Computed values

- SrNiSi<sub>2</sub> (R3m, rhombohedral): PET-OMat-S (machine-learned potential) elastic constant C44 39.47 GPa, Poisson's ratio (Hill average) 0.270, longitudinal speed of sound in a polycrystal 5.604 km/s, transverse speed of sound in a polycrystal 3.146 km/s, elastic Debye temperature 387.1 K
- Hf<sub>2</sub>Co<sub>6</sub>B, (111) surface slab, about 9 Å thick (on the ordered crystal's own axes): vdW-DF-cx net moment 0.36 μB per atom
- AgCd2AlO4 (I-42m), Bi substituting for Cd, 1 in 8: vdW-DF-cx (remark: doubtful: it includes the strain energy of another functional's geometry) substitution energy 0.87 eV
- rubidium hexafluororuthenate(V) (R-3m, rhombohedral), (11-20) slab, 11.7 Å film: HSE06 hybrid DFT largest spin moment on one atom 1.895 μB